DFT results

InGaZnO₄:Ta (R3m, 11.1% substitution on the Zn site, [Ta] = 1.4×10²¹ cm⁻³) (Ga/Zn layer-ordered crystal, periodic neutral dopants on Cs sites, pristine r2SCAN cell, no SOC) was studied in HSE06 on r²SCAN geometries (remark: not checked against measurements; another form is close in energy, and other methods may prefer it), where its centroid of the lowest majority-spin Ta d-derived conduction-band level above the VBM equals 3.80 eV, its bottom of the lowest majority-spin Ta d level in the conduction band, above the valence band edge equals 3.78 eV, its top of the lowest tantalum d level, majority spin, in the conduction band, above the valence band edge equals 3.81 eV, its electron occupancy of the lowest spin-up (majority) Ta d level in the conduction band equals 100 % and its tantalum share of the lowest majority-spin Ta d band in the conduction band equals 75 %.